Computed values

| Formula | Functional | Remark | Harmonic-oscillator adsorption free energy at 10 Pa, 200 °C [eV] | Harmonic-oscillator adsorption free energy at 10 Pa, 300 °C [eV] | Harmonic-oscillator adsorption free energy at 10 Pa, 400 °C [eV] |
|---|---|---|---|---|---|
| MoO2F2 on Mo(321) | r2SCAN+rVV10//rev-vdW-DF2 | the same calculation in rev-vdW-DF2 missed its lab check on binding energies; some starts fell apart, so it may be short-lived | -4.45 | -4.16 | -3.87 |
| Si-terminated HfSi(210) (lattice constants b < c < a) with adsorbed SiCl4 | r2SCAN+rVV10//rev-vdW-DF2 | the same calculation in rev-vdW-DF2 missed its lab check on binding energies | 0.51 | 0.74 | 0.97 |
| NO on Cu(111) | rev-vdW-DF2 | this method missed its lab check on binding energies | -0.06 | 0.18 | 0.42 |
| Si3H8 adsorbed on Si-terminated t-WSi2(112) | rev-vdW-DF2 | this method missed its lab check on binding energies | 0.68 | 0.92 | 1.16 |